- clean (110) surface of molybdenum, surface Mo atom (bonded to 10 Mo, and to N of the adsorbate; 0.1 Å above the adsorbate-free surface's top heavy atom; one of 2 alike) beside the adsorbed product of the step N2H4 → NHNH2* + H* (N2H4 dissociates at a bond to H), adsorption density 0.89 nm⁻²: PBEsol ΔSCF on r2SCAN+rVV10 geometries (remark: the product may have lower forms) Mo 3d5/2 binding energy (referenced to the Fermi level, calibrated to one measured line) 227.75 eV, Mo 3d5/2 BE shift from the substrate signal -0.14 eV